Calculated properties

r²SCAN+D3(BJ) predicts that NbZr₂Se₃Te₂S (Cm, no. 8) has a density of 5.679 g/cm³, a mean distance to the nearest neighbour of 2.645 Å, a lattice constant a of 14.23 Å, a lattice constant b of 3.722 Å, a lattice constant c of 9.358 Å and a β of the conventional cell of 109.3 °.
r²SCAN gives In4AlP3Bi2 (I-4m2) a density of 5.668 g/cm³, a mean distance to the nearest neighbour of 2.630 Å, a lattice constant a of 4.364 Å, a lattice constant c of 30.69 Å and a mean distance from the Bi site to its 4 nearest neighbours of 2.784 Å.
rev-vdW-DF2 gives Ce₂GeBr₂ (P3̄m1, no. 164) a density of 5.529 g/cm³, a mean distance to the nearest neighbour of 2.988 Å, a lattice constant a of 4.233 Å, a lattice constant c of 9.925 Å and a mean distance from the Ce site to its 6 nearest neighbours of 2.994 Å.
r²SCAN predicts that V2Si (I4/mcm) has a density of 5.483 g/cm³, a mean distance to the nearest neighbour of 2.452 Å, a lattice constant a of 5.716 Å, a lattice constant c of 4.819 Å and a mean distance from the V site to its 15 nearest neighbours of 2.821 Å. As measured, V2Si (phase not stated) has a density of 5.48 g/cm³ (288 to 298 K).
r²SCAN predicts that Pt₂Ag (Cmmm, no. 65) has a density of 17.42 g/cm³, a mean distance to the nearest neighbour of 2.783 Å, a lattice constant a of 3.965 Å, a lattice constant b of 11.85 Å and a lattice constant c of 4.044 Å.
r²SCAN gives Ni₃AgIn₅ (I4̄m2, no. 119) a density of 8.260 g/cm³, a mean distance to the nearest neighbour of 2.626 Å, a lattice constant a of 4.330 Å, a lattice constant c of 18.40 Å and a mean distance from the Ni site to its 8 nearest neighbours of 2.653 Å.
r²SCAN predicts that In₂Al₂NP₃ (P3m1, no. 156) has a density of 3.983 g/cm³, a mean distance to the nearest neighbour of 2.325 Å, a lattice constant a of 3.835 Å and a lattice constant c of 12.78 Å.
GGA-PBEsol gives NbMn2Fe (P4/mmm) a density of 8.657 g/cm³, a mean distance to the nearest neighbour of 2.496 Å, a lattice constant a of 2.965 Å, a lattice constant c of 5.644 Å and a mean distance from the Mn site to its 14 nearest neighbours of 2.695 Å.
r²SCAN predicts that Zr₄RuAu (P4/mmm, no. 123) has a density of 9.126 g/cm³, a mean distance to the nearest neighbour of 2.910 Å, a lattice constant a of 3.274 Å, a lattice constant c of 11.25 Å and a mean distance from the Au site to its 8 nearest neighbours of 2.990 Å.
r²SCAN gives Hg₃BeS₄ (R3m, no. 160) a density of 6.676 g/cm³, a mean distance to the nearest neighbour of 2.359 Å, a lattice constant a of 3.971 Å, a lattice constant c of 40.39 Å and a mean distance from the S site to its first shell of neighbours of 2.457 Å.
r²SCAN predicts that CaLa₃Au₂Si₂ (P1, no. 1) has a density of 7.001 g/cm³, a mean distance to the nearest neighbour of 2.965 Å, a lattice constant a of 7.544 Å, a lattice constant b of 7.547 Å, a lattice constant c of 8.482 Å and a mean distance from the Au site to its 2 nearest neighbours of 2.830 Å.
r²SCAN predicts that P₂S₂Se (Immm, no. 71) has a density of 3.665 g/cm³, a mean distance to the nearest neighbour of 2.421 Å, a lattice constant a of 3.496 Å, a lattice constant b of 4.913 Å, a lattice constant c of 10.82 Å and a mean distance from the P site to its 6 nearest neighbours of 2.470 Å.
r²SCAN+rVV10 gives Ta4MoS10 (R3m) a density of 6.568 g/cm³, a mean distance to the nearest neighbour of 2.456 Å, a lattice constant a of 3.296 Å, a lattice constant c of 91.93 Å and a mean distance from the S site to its 3 nearest neighbours of 2.456 Å.
HSE predicts that SnSiO₄ (P312, no. 149) (ordering with P312 symmetry, 88% of pairs unlike) has a density of 2.981 g/cm³, a mean distance to the nearest neighbour of 1.675 Å, a lattice constant a of 5.378 Å and a lattice constant c of 18.75 Å.
HSE predicts that CuTePSe (R3m, no. 160) has a density of 5.146 g/cm³, a mean distance to the nearest neighbour of 2.451 Å, a lattice constant a of 4.344 Å, a lattice constant c of 17.84 Å and a mean distance from the P site to its 4 nearest neighbours of 2.518 Å.
GGA-PBEsol predicts that AgAlS₂ (Ama2, no. 40) has a density of 3.963 g/cm³, a mean distance to the nearest neighbour of 2.291 Å, a lattice constant a of 7.857 Å, a lattice constant b of 7.946 Å and a lattice constant c of 10.68 Å. In experiments on AgAlS2 (chalcopyrite, I-42d), the density is 3.94 g/cm³.
r²SCAN gives Rh₃Tl₄ (R3̄m, no. 166) a density of 13.40 g/cm³, a mean distance to the nearest neighbour of 2.799 Å, a lattice constant a of 4.658 Å, a lattice constant c of 22.28 Å and a mean distance from the Tl site to its first shell of neighbours of 2.971 Å.
r²SCAN+D3(BJ) predicts that Hg4Se3S (Cc) has a density of 8.364 g/cm³, a mean distance to the nearest neighbour of 2.467 Å, a lattice constant a of 8.696 Å, a lattice constant b of 14.92 Å, a lattice constant c of 7.866 Å and a β of the conventional cell of 123.5 °.
r²SCAN gives Ag2ZnSnSe2Te2 (C2) a density of 5.798 g/cm³, a mean distance to the nearest neighbour of 2.586 Å, a lattice constant a of 14.17 Å, a lattice constant b of 6.034 Å, a lattice constant c of 6.005 Å and a β of the conventional cell of 114.9 °.
r²SCAN gives InGa₂AlSb₄ (Ama2, no. 40) a density of 5.215 g/cm³, a mean distance to the nearest neighbour of 2.680 Å, a lattice constant a of 8.846 Å, a lattice constant b of 8.852 Å and a lattice constant c of 12.50 Å.
r²SCAN predicts that Ga₇N₅P₂ (R3m, no. 160) has a density of 5.374 g/cm³, a mean distance to the nearest neighbour of 2.002 Å, a lattice constant a of 3.364 Å, a lattice constant c of 58.65 Å and a mean distance from the Ga site to its first shell of neighbours of 2.011 Å.
r²SCAN+D3(BJ) gives P₂Te₃ (C2/m, no. 12) a density of 5.711 g/cm³, a mean distance to the nearest neighbour of 2.753 Å, a lattice constant a of 6.739 Å, a lattice constant b of 3.892 Å, a lattice constant c of 9.860 Å and a β of the conventional cell of 90.02 °.
r²SCAN predicts that In₃Ga₄AlAs₈ (Pm, no. 6) has a density of 5.214 g/cm³, a mean distance to the nearest neighbour of 2.487 Å, a lattice constant a of 6.790 Å, a lattice constant b of 4.112 Å, a lattice constant c of 14.25 Å and a β of the conventional cell of 90.02 °.
GGA-PBEsol predicts that SrAg₄Sb₄ (I4/m, no. 87) has a density of 6.760 g/cm³, a mean distance to the nearest neighbour of 2.721 Å, a lattice constant a of 9.656 Å, a lattice constant c of 5.302 Å and a mean distance from the Ag site to its 4 nearest neighbours of 2.743 Å.